| Crystal | Symmetry | Case | Theory | Remark | Result |
|---|---|---|---|---|---|
| monoclinic Cu2SiS3 | - | 10 GPa | r2SCAN | - | average volume per atom 15.9 Å3/atom |
| CoGeO2 | Cm | using the MnGeO2 cell parameters | r²SCAN+rVV10 | - | density of states N(E) averaged over approximately EF ± 0.2 eV 0.926 states/eV per atom; largest local magnetic moment (spin contribution) 2.457 μ_B |
| Pb3Sn2Si3 | Amm2 | +1.5% biaxial (001) strain at constant perpendicular cell length | r2SCAN | doubtful: the k-mesh, or the interpolation on it, may be too coarse | density of states N(E) averaged over approximately EF ± 0.2 eV 0.129 states/eV per atom |
| SnZnO2 | Pmmn | - | SevenNet-0 (machine-learned potential) | - | heat of formation -1.09 eV per atom |